DFT results

formula  system  method  remark  E(+2/+1) − EV in terms of the 4H-SiC valence band edge [eV]
C on Si's site near the interface of nitrided SiO2 on the polar faces of 4H-SiC  0.9 Å into the amorphous SiO2 from interface 2, the C face, (000-1), of 4H-SiC against nitrided SiO2, at a site bonded to 1 C + 3 O  DFT-r2SCAN  one site in one model; one charge is only metastable; includes a wider rearrangement of the stack; not converged with the cell's size; its depth differs with its charge; the same calculation in HSE06 missed its lab check  -0.60